Computed values

CuInO2 (P3m1), (11-20) surface, 3.4 Å film | DFT (PBEsol) | surface formation energy: 0.55 J m-2
Hg2In (I4/mmm), (100) surface, 3.7 Å film | PBE+D3 | work function: 3.79 eV
Al₂Ga₃P₅(11-20) surface (R3m), film 3.9 angstroms in thickness | r2SCAN+D3(BJ) | E_vac − E_CBM: 3.68 eV
CoFeSi₄(11-20) surface (R-3m), film 5.7 angstroms in thickness | DFT (PBEsol) (remark: doubtful) | surface formation energy: 1.86 J m-2